Simulation summary

crystal & symmetry & case & functional & remark & result \\
\hline
interstitial O$_2$ molecule in a-InZnO with In:Zn = 1:1 & - & - & r2SCAN meta-GGA & a learned potential made the glass; not checked against measurements, and a related check on crystals missed & standard deviation of the (0/-2) charge transition level across sites adjacent to voids 0.31 eV; standard deviation of the (-1/-2) charge transition level across sites adjacent to voids 0.24 eV \\
C2/γ-TiAl(110) (Al-terminated) & - & - & optB88-vdW//rev-vdW-DF2 & the same calculation in rev-vdW-DF2 missed its lab check & formation energy referenced to gas-phase CH$_4$ and H$_2$ 2.73 eV \\
amorphous HfO$_2$ with 6.7×10¹⁴ F atoms/cm² & - & reaction Hf(CH3)4* → Hf vacancy + Hf(CH3)4(g) at a top Hf atom (originally bonded to 5 F and 1 O), 1.19 nm^2 surface supercell & r2SCAN+rVV10 & not checked against measurements; a state may be metastable; one patch of a glass that a learned potential made; the surface is metastable, as it has a lower form & E$_{des}$ of the etch product 2.92 eV \\
Au & Fm-3m & interstitial N, in the lowest form on its migration path & r2SCAN meta-GGA & the same calculation in PBEsol missed its lab check & V$_{rel}$ 13.3 Å^3 \\
aqueous-phase scission of the germanium–silicon bond in GeHF$_2$-SiH$_3$ (a molecular model for SiGe) by HF & - & 1 M etchant, +3 explicit H2O, direct reaction, no adduct formed & ωB97M-V/C-PCM//B3LYP-D4 & this method missed its lab check; the change with temperature is unreliable; ωB97M-V's barriers for Ge and SiGe are far above those from measured etch rates & log₁₀(k$_{TST}$/s⁻¹) per bond (80 °C, [etchant] = 1 M) -16.8 \\
Cu-for-Nb substitution in amorphous Ni$_{60}$Nb$_{40}$ & - & averaged over sites & r2SCAN meta-GGA & not checked against measurements; a learned potential made the glass; only 2 sites gave a value & substitution energy relative to bulk Cu and bulk Nb 0.69 eV \\
near-interface Si dangling bond with three Si neighbours in Al:HfO$_2$/SiO$_2$/Si(001) & - & 0.7 Å into the Si from interface 1, the upper (001) face of Si against SiO2, Fermi level at the VBM of Si, against H2 molecules & HSE06 hybrid DFT & one site in one model; not checked against measurements & defect formation energy from the H-passivated site, charge state +1 1.08 eV; defect formation energy from the H-passivated site, charge state 0 1.11 eV; defect formation energy from the H-passivated site, charge state -1 1.96 eV \\
CCCCC(a) → CCCC(a) + C(a), Mo$_3$Si(110), Si termination & - & - & optB88-vdW//rev-vdW-DF2 & the same calculation in rev-vdW-DF2 missed its lab check; the barrier may be far too high, as the path may not begin at the reactant's lowest pose & intrinsic activation energy of the surface step, from the adsorbed reactant 1.45 eV \\